Simulation summary

Compound & Space group & System & Theory & Remark & Result \\
\hline
amorphous indium gallium zinc oxide with an atomic ratio of In:Ga:Zn = 5:1:6 & - & O atom (bonded to 1 In and 2 Zn; 2.90 Å from the defect) at an O vacancy with one H 2.4 Å away (charge -1; as H on metal; the missing O was bonded to 1 In and 2 Zn; the metals nearest to the vacant site are Zn at 1.5 Å, Zn at 1.6 Å, In at 2.4 Å, Zn at 2.8 Å and Zn at 2.9 Å) & r2SCAN meta-GGA & not checked against measurements; a learned potential made the glass; it may ionize in a larger cell; metals trap two of the electrons, and in HSE06 such forms are almost never as stable as charge +1; without the cell's charged background, about 0.2 eV higher per unit of positive charge; with the core hole its sign may differ & O 1s binding energy shift in the initial-state approximation, relative to the O mean in the pristine film -0.36 eV; ΔE_B(O 1s, initial state) with respect to the same site in the defect-free cell -0.04 eV \\
Mg diffusion along the coincidence interface of Mo(001) with TiN(001) & - & 8:9 supercell match, relative rotation 45°, with the strain (-0.7% and -0.7%) applied to TiN & GGA-PBEsol & the same calculation in r2SCAN missed its lab check; an idealized interface & total activation energy for diffusion along [010] 2.37 eV; total activation energy for diffusion along [-100] 2.37 eV; activation energy in the easiest direction minus the bulk value -1.78 eV; activation energy in the easiest direction minus the bulk value, plus the segregation energy -2.59 eV \\
single Au self-adatom on Au(111) under 3% biaxial tension & - & - & r2SCAN+rVV10 & - & nearest-neighbor Au distance at the lowest-energy site 2.66 Å; Δz from the clean surface's topmost atom, at the most stable binding site 1.81 Å; Bader charge at the most stable site -0.11 e; magnitude of the Hirshfeld atomic spin population N↑ − N↓ of the adatom at the minimum-energy site 0.00 μB; hcp−fcc hollow-site energy difference 0.080 eV \\
hexagonal La2O3 & - & nickel at the lanthanum position (Ni_La), μ_tot(q = -1) = 2 μB, μ_tot(q = -2) = 1 μB, q = -1 in a metastable atomic configuration & DD-r2SCAN & it has rearranged away from the named sites; such values missed their lab check & relaxation energy in charge state -1, from the equilibrium geometry of charge state -2 1.22 eV; Huang–Rhys factor for lattice relaxation after the charge-state change -2 → -1, evaluated in charge state -1 47; effective vibrational energy ħΩ of the charge -1 state along the -1/-2 configuration coordinate 22 meV; relaxation energy in charge state -2, from the equilibrium geometry of charge state -1 1.26 eV; Huang–Rhys factor for lattice relaxation after the charge-state change -1 → -2, evaluated in charge state -2 43; effective vibrational energy ħΩ of the charge -2 state along the -1/-2 configuration coordinate 25 meV \\
beta-Ga2O3 & C2/m, #12 & lithium at the gallium position (Li_Ga), charge 0, spin 1, on the Ga site with 4 O at a mean 1.84 Å, about C1 symmetry, nucleus: Ga with 6 O at 1.93 to 2.06 Å, 2.02 Å from the atom with the most spin, mean of 2 alike & r2SCAN on HSE06 geometries & the isotropic part lacks core polarization; in a test radical the isotropic part was over 25% off the all-electron value & gallium-69 contact hyperfine constant -33.6 MHz; ⁶⁹Ga anisotropic hyperfine parameter b (A∥ = a + 2b) -0.51 MHz \\
wurtzite ZnO & - & copper–lithium complex (Cu_Zn–Li_Zn), charge 0, spin 1, about Cs symmetry, nucleus: Zn with 4 O at 1.96 to 1.97 Å, 3.21 Å from the atom with the most spin, mean of 2 alike & DD-PBE0 on HSE06 geometries & the isotropic part lacks core polarization & a_iso(⁶⁷Zn) -4.45 MHz; Zn-67 anisotropic HFCC A_dip (A∥ = A_iso + 2A_dip) -0.45 MHz \\
a-Al2O3 (7.2 OH/nm²) & - & Cl atom (in Cl3Ti; bonded to Ti; one of 3 alike) of the adsorbed product of the step O-H* + TiCl4 → O-TiCl3* + HCl, surface coverage 0.90 nm⁻² & r2SCAN ΔSCF on r2SCAN+rVV10 geometries & its lab check passed, but had no case like this; one small patch, and a learned potential made the glass; the surface is metastable, as it has a lower form; the product may have lower forms & Cl 2p3/2 binding energy (referenced to the vacuum level of the adsorbate-free surface, calibrated to one measured line) 204.18 eV \\
amorphous Ga-Zn-O with Ga:Zn = 2:1 & - & Ga atom (bonded to 4 O at 1.80 to 1.93 Å) (the higher in coupling of 2 such), defect-free quenched configuration #5 & r2SCAN with semicore states & such values missed their lab check; a learned potential made the glass & ⁷¹Ga quadrupole coupling C_Q (eQV_zz/h) -13.5 MHz \\
bare bixbyite In2O3(111) slab & - & etch step Cl2(g) → Cl (on 1 In and 1 O) + Cl (on 2 In), with the surface's In-O parted (Cl2 breaking its Cl-Cl bond), simulation cell of 1.78 nm² & r2SCAN+rVV10 & not checked against measurements & initial-state adsorption energy E_ad (negative for binding) -0.67 eV; energy of reaction (infinitely separated reactants to product) -1.48 eV; reaction energy of the same dissociation, from separated reactants to the lowest product found (bonding may differ from the equation) -2.06 eV \\
complexation equilibrium Au(C3H4N2)(H2O)⁺ + C3H4N2 = Au(C3H4N2)2⁺ + H2O in aqueous medium & - & ligand, in any protonation state: imidazole & PBE0-D3(BJ)/SMD//B3LYP-D4 with 12 explicit outer waters & the same calculation in ωB97M-V/SMD missed its lab check; the method's mean absolute error on like measurements is 3.3 log units & log10 of the association constant at 25 °C 10.6 \\
wurtzite GaN & - & indium–manganese complex (In_Ga–Mn_Ga), charge 0, spin 2, about Cs symmetry, nucleus: Ga with 4 N at 1.92 to 1.96 Å, 3.22 Å from the atom with the most spin, mean of 2 alike & HSE06 hybrid DFT & the isotropic part lacks core polarization & smallest-magnitude principal value of the ⁶⁹Ga hyperfine tensor 13.0 MHz; middle principal value of A(⁶⁹Ga) by magnitude 13.9 MHz; principal value of A(⁶⁹Ga) with the greatest magnitude 16.4 MHz \\
Rh(CO) adsorbed on Al/Rh-terminated RhAl(110) precovered with 11.9 Al per nm² & - & 1.01 nm² cell & RPBE//rev-vdW-DF2 & the same calculation in rev-vdW-DF2 missed its lab check on clean surfaces & formation energy relative to Rh(s), CH4(g), H2O(g) and H2(g) -0.23 eV; change in adsorbate binding energy from the clean surface (positive = weakened, negative = strengthened) -2.03 eV \\
zincblende GaP & F-43m, #216 & tellurium–vacancy complex (Te_P–v_P), charge state 0 & r2SCAN meta-GGA & - & net Bader charge of one gallium atom located 1.8 Å from the centre of the defect 0.50 e; average partial charge from Bader analysis of 2 gallium atoms 2.7 Å away from the defect center 0.55 e; average partial charge from Bader analysis of 2 gallium atoms 3.3 Å away from the defect center 0.75 e; average partial charge from Bader analysis of 2 phosphorus atoms 3.3 Å away from the defect center -0.81 e; net Bader charge of one phosphorus atom located 3.4 Å from the centre of the defect -0.79 e; net Bader charge of one gallium atom located 3.7 Å from the centre of the defect 0.61 e \\
CaAu2 & Imma, #74 & (011)-oriented single crystal, current in the (011) plane at 90° to [100], completely diffuse boundary scattering at the surfaces & r2SCAN + a Boltzmann size-effect model & not checked against measurements; its bulk resistivity comes from a calculation that missed its lab check & ρ_film (5 nm, 295 K) 33.3 μΩ cm; ρ_film (10 nm, 295 K) 24.2 μΩ cm; ρ_film (20 nm, 295 K) 19.3 μΩ cm \\
amorphous In-Zn-O with In:Zn = 1:3 & - & O atom (bonded to 1 In and 3 Zn; 3.37 Å from the defect) at an O vacancy (charge +2; the missing O was bonded to 1 In and 2 Zn; nearest metals Zn at 2.2 Å, In at 2.2 Å, Zn at 2.2 Å, Zn at 2.5 Å and Zn at 2.8 Å) & r2SCAN meta-GGA & such values missed their lab check; a learned potential made the glass & NQCC C_Q for ¹⁷O -1.69 MHz; asymmetry parameter of the nuclear quadrupole interaction 0.88 \\
the aqueous conversion of [TaO(C3H2O4)(OH)3]²⁻ (distorted octahedral, singlet, ligand bound by 2 carboxyl O) to [Ta(C3H2O4)(OH)5]²⁻ (octahedral, singlet, ligand bound by 1 carboxyl O) & - & balanced by liquid water; ligand, in any protonation state: malonate & ωB97M-V/SMD//B3LYP-D4 with no outer waters & not checked against measurements & standard ΔG at 25 °C 29.0 kJ/mol \\
monoclinic HfO2 & P21/c & Ba on Hf's site next to Nb on Hf's site, charge -2, spin 1/2, about C1 symmetry, nucleus: Hf with 7 O at 2.05 to 2.23 Å, 3.37 Å from the atom with the most spin & HSE06 hybrid DFT & hardly checked against measurements for such a metal; the isotropic part lacks core polarization & hafnium-177 hyperfine interaction tensor eigenvalue closest to zero 15.2 MHz; ¹⁷⁷Hf HFC principal value A_ii (second largest in magnitude) 15.8 MHz; ¹⁷⁷Hf A-tensor eigenvalue of largest magnitude 16.5 MHz \\
rutile SnO2 & P4_2/mnm, #136 & carbon at the oxygen position (C_O), m = 0 μB (q = +4) and 1 μB (q = +3), metastable geometry for q = +4 and +3 & HSE06 hybrid DFT & it has rearranged away from the named sites; one charge is never the lowest (negative U); the same atoms are lower as another defect & ΔQ (+4/+3) 3.24 amu^½ Å; largest atomic displacement between the +4 and +3 charge states 0.22 Å \\
amorphous Si2N2O with 1.7 NH2, 3.4 OH and 3.4 NH per nm² & - & etch step (*N)(*O)2Si(NH2) + HF(g) → (*N)(*O)2SiF + NH3(g) (HF replacing NH2), at the Si that starts bonded to O at 1.63, O at 1.64, N at 1.71 and N at 1.72 Å, whose 1.71 Å bond breaks, 1.18 nm² cell & r2SCAN+rVV10 & one patch of a glass that a learned potential made; one site of one small amorphous model; the surface is metastable, as it has a lower form & TS Hirshfeld charge (reacting N atom) -0.12 e; TS Hirshfeld charge (reacting F atom) -0.29 e; TS Hirshfeld charge (reacting H atom) 0.13 e \\
Co diffusion along the Σ11 [1-10] symmetric tilt boundary with a (113) boundary plane in fcc Cu & - & - & r2SCAN meta-GGA & this method missed its lab check & migration energy of the Co–vacancy pair on Cu sites along [1-10] 0.38 eV; migration energy of the Co–vacancy pair on Cu sites along [33-2] 0.83 eV; migration activation energy E_m of interstitial(cy) Co parallel to [1-10] 0.67 eV; migration activation energy E_m of interstitial(cy) Co parallel to [33-2] 0.72 eV \\
bare Ru(0001) & - & band of the C-C stretch of CH3 bonded to C (the 3rd highest in wavenumber of 4 such; one mode per cell) at the reacting site after the step SiH3(NiPr2) → SiH3* + NiPr2*, 1.0 nm² cell & GGA-PBEsol & not checked against measurements; the product may have lower forms & I_IR per cell (E ⊥ surface) 0.0 km/mol \\
MoF5 + H2O2 → Mo(OOH)F4 + HF protolysis transition state in the gas phase & - & on the doublet surface & ωB97X-D3(BJ) & - & absolute value of the imaginary frequency 726 cm-1; Hirshfeld charge of the first reactant fragment -0.04 e; sum of atomic spin populations over the first reactant 0.98 \\
additional Cl atom in a-Mo2C & - & single cell, most stable site, neighbours Mo 2.35, 2.40, 2.42, 2.47, 2.52 Å, no ZPE & RPBE on rescaled r2SCAN geometries & not checked against measurements; a site's energy may be too low, if the glass itself settled; a most stable site has a host atom moved to another place, and a lower one may have been missed; a learned potential made the glass & solution energy per atom at the energetically most favourable site, relative to Cl2(g) 1.03 eV \\
solid Au3(C5HF6N2)3 (C5HF6N2 has SMILES FC(F)(F)c1cc(C(F)(F)F)[n-]n1) & - & molecular crystal, space group P-1, Z = 2 in the primitive cell & rev-vdW-DF2 & - & density ρ 3.442 g/cc \\
restructured clean m-ZrO2(001) after adsorption of 16.8 HF molecules per nm² & - & reaction HF(g) → HF(surface, split or whole), surface area of 1.07 nm² per cell & RPBE//r2SCAN+rVV10 & not checked against measurements; a rebuilt layer, which a real surface needn't reach & mean energy of reaction for building up this coverage from zero -0.95 eV; incremental reaction energy, averaged from 11.2 per nm² up to this coverage -0.87 eV \\
short-circuited Pt/o-Hf0.5Zr0.5O2/Pt heterostructure (polar Pca2_1 phase, all layers (111)-oriented) & - & 6 cation planes thick, ordered alloy, fcc Pt strained to fit the film, abrupt single-domain model, polarization counted from cubic fluorite, with La in place of all the outermost cations and 1/2 O removed for each outermost cation at its top interface, polarized toward the top interface & PBEsol on r2SCAN+rVV10 geometries & the same calculation in HSE06 missed its lab check; an electrode reconstructed & electron injection barrier at the electrode from which the polarization points away 2.14 eV; electron SBH at the interface on the head side of the polarization vector 2.66 eV; hole Schottky barrier height with polarization pointing away from the interface 1.84 eV; Schottky barrier for holes Φ_Bp (P toward the contact) 1.32 eV \\
Ru at the Σ11 (113)[1-10] symmetric tilt grain boundary in bcc Mo & - & one solute atom per 0.99 nm² & r2SCAN meta-GGA & only its sign was checked against measurements & Rice-Wang change in cleavage work per impurity atom (negative when embrittling), impurity at its minimum-energy site on either cleaved surface 0.11 eV; W_sep(segregated) − W_sep(clean), solute at the lowest-energy site on either fracture surface 0.02 J m⁻² \\
amorphous indium gallium zinc oxide with an atomic ratio of In:Ga:Zn = 1:1:2 & - & O atom (bonded to 1 Ga and 3 Zn; 3.14 Å from the defect) at interstitial H (charge -1; as a hydroxyl; nearest metals Zn at 2.4 Å, Zn at 2.5 Å, Zn at 2.5 Å, Ga at 2.5 Å and Zn at 2.9 Å) & HSE06 on r2SCAN geometries & such values missed their lab check; a learned potential made the glass; it may ionize in a larger cell; metals trap two of the electrons, and in HSE06 such forms are almost never as stable as charge +1 & NQCC C_Q for ¹⁷O 2.04 MHz \\
O-vacancy defect in an a-In-W-O film composition of In:W = 5:1 (atomic) & - & - & DD-PBE0 & a learned potential made the glass; not checked against measurements; single trapped electrons weren't searched, and may be lower in hybrids; leaves out sites that trap nothing; at some sites another trap is over 1 eV lower & standard deviation among sites of the thermodynamic charge transition level (+2/0) 0.50 eV; site-to-site standard deviation of the +2/0 thermodynamic transition level, allowing any energy-lowering hop in each charge state 0.47 eV; σ of the (+2/0) transition level over sites, same site for both charge states 0.48 eV \\
V_O with added H near the a-La2O3/a-SiO2 interface & - & 2.4 Å from interface 1 on the amorphous La2O3 side & HISS & one site in one model; not checked against measurements & energy released on binding a free H atom, with the defect in charge state +1 both before and after 3.43 eV; energy released on binding a free H atom, with the defect in charge state 0 both before and after 3.22 eV \\
amorphous In-Ga-O with In:Ga = 1:2 & - & O atom (bonded to 2 In and 1 Ga; 3.95 Å from the defect) at interstitial H (charge -1; as a hydroxyl; nearest metals In at 2.5 Å, In at 2.5 Å, In at 2.5 Å, Ga at 2.9 Å and Ga at 3.1 Å) & LAK on r2SCAN geometries & such values missed their lab check; a learned potential made the glass; metals trap two of the electrons, and in HSE06 such forms are almost never as stable as charge +1; includes a lasting rearrangement of the glass & NQCC C_Q for ¹⁷O 5.34 MHz \\
reaction of aqueous HF with SiH(SiH3)2-H (a cluster model of silicon) that breaks the Si-H bond & - & no extra explicit H2O, [etchant] = 1 M, direct route, no adduct & r2SCAN-D4/SMD//B3LYP-D4 & this method missed its lab check & Gibbs free energy of activation ΔG‡ at 25 °C for the greatest climb from the reactants or any previously reached minimum 157.4 kJ/mol; log10 of the Eyring rate constant per bond (s⁻¹) at 25 °C and 1 M etchant -14.8 \\